infinite-layer NiLaO2, +2.4% axial strain along [001] at fixed cross-section; PBEsol+SOC; net spin moment: 0.03 Bohr magnetons per atom
layered CrLiO2, ↑↓↑↓ spin stacking of (11-20) planes; PBE0; net spin moment: 0.00 Bohr magnetons per atom
IrTiY2Si2 in P-4m2, tetragonal; revTPSS; net spin moment: 0.18 Bohr magnetons per atom
RuCo2NiAl4 in P4/mmm, -2.4% biaxial strain in the (100) plane; GGA-PBEsol; net spin moment: 0.00 Bohr magnetons per atom
GaCoNiV in F-43m, cubic, using the VIrCoGa cell parameters; r²SCAN; net spin moment: 0.75 Bohr magnetons per atom
TaFe4Cd in F-43m; r²SCAN; net spin moment: 1.31 Bohr magnetons per atom
CrTi3Te6 in R-3, rhombohedral; LDA (remark: doubtful: the run may have ended in a false, metastable or unconverged electronic or spin state); net spin moment: 0.00 Bohr magnetons per atom
IrF4 in Fdd2, orthorhombic; optPBE-vdW; net spin moment: 0.20 Bohr magnetons per atom
Mo3Co4Sn2 in P-3m1; GGA-PBEsol; net spin moment: 0.64 Bohr magnetons per atom
Ni9Ca2Sr in R-3m, rhombohedral; OFR2; net spin moment: 0.21 Bohr magnetons per atom
MnTa2Se4 in C2/m, monoclinic, ↑↑↓ spin order; HSE; net spin moment: 0.24 Bohr magnetons per atom
NiCa2O4 in I4/mmm, tetragonal, ↑↓↑↓ spin stacking of (110) planes; GGA-PBEsol; net spin moment: 0.00 Bohr magnetons per atom